Computed values

Q: What does r²SCAN give for Hf2Zr2TiC3N2 (Cm)?
A: The density is 9.05 g/cm³, the energy above competing phases is 44 meV/atom, the cohesive energy is 7.53 eV/atom and the states at Fermi level is 0.23 per eV per atom.

Task: estimate the r²SCAN result for tetragonal Al2Ni5Pd (P4/mmm, tetragonal).
Answer: net magnetic moment 0.21 μB/atom

Task: estimate the r²SCAN result for monoclinic Ag4O5Zr (C2/m, monoclinic).
Answer: volume 15.5 Å³/atom

Q: What does r²SCAN+rVV10 give for trigonal MoSe2 (P31m, trigonal)?
A: The binding energy of a hydrogen-like acceptor is 64.6 meV, the orbital radius of a hydrogen-like acceptor is 5.6 Å, the binding energy of a hydrogen-like donor is 62.0 meV, the orbital radius of a hydrogen-like donor is 5.6 Å and the static permittivity that screens a point charge is 20.5.

Task: estimate the HSE06 result for orthorhombic AlAs2CuK2 (Ibam, orthorhombic).
Answer: calculated band gap 1.48 eV

Q: What does r²SCAN, without spin-orbit coupling, over all directions give for cubic ordered Mg0.9375Zn0.0625S (Im-3m, cubic)?
A: The mean electron effective mass is 0.35 m_e.

Q: What does r²SCAN+rVV10 give for orthorhombic Cd5Hg4S5Se4 (C222, orthorhombic)?
A: The density is 6.36 g/cm³, the energy above competing phases is 38 meV/atom and the cohesive energy is 2.50 eV/atom.

Q: What does r²SCAN+rVV10 give for monoclinic Ag16Cd7RuSe24Si8Te8 (Cm, monoclinic)?
A: The largest atomic moment is 2.31 μB, the magnetisation is 0.00 T and the lead of parallel spins over the best other order is -5 meV per magnetic atom.

Q: What does r²SCAN+D4 give for triclinic S4Sb3TaTi (P1, triclinic)?
A: The formation energy is -0.87 eV/atom.

Task: estimate the r²SCAN result for monoclinic Ni2Sc3Zr3 (Cm, monoclinic).
Answer: formation energy -0.21 eV/atom

Q: What does r²SCAN give for Na26ScNb7O32 (P1)?
A: The volume is 12.1 Å³/atom.

Q: What does r²SCAN give for cubic GaLi2Ta (F-43m, cubic)?
A: The net magnetic moment is 0.00 μB/atom.

Task: estimate the r²SCAN result for rhombohedral Hf2N2S2Sc (R-3m, rhombohedral).
Answer: formation energy -1.97 eV/atom

Q: What does r²SCAN give for triclinic Ga3InSe5 (P1, triclinic)?
A: The calculated least direct gap is 2.32 eV and the calculated band gap with spin-orbit coupling is 2.19 eV.

Task: estimate the r²SCAN result for trigonal GaSc2Ti (P-3m1, trigonal).
Answer: density 4.37 g/cm³, energy above competing phases 52 meV/atom, cohesive energy 4.25 eV/atom and states at Fermi level 0.81 per eV per atom

Task: estimate the r²SCAN result for NaCl-type CPa.
Answer: formation energy -0.57 eV/atom